| crystal | space group | system | theory | strain normal to the (11-20) plane [%] |
|---|---|---|---|---|
| rhombohedral In₄GaP₃Sb₂ | R3m | (112̄0) in-plane biaxial strain of -1.5% | PBEsol | 1.284 |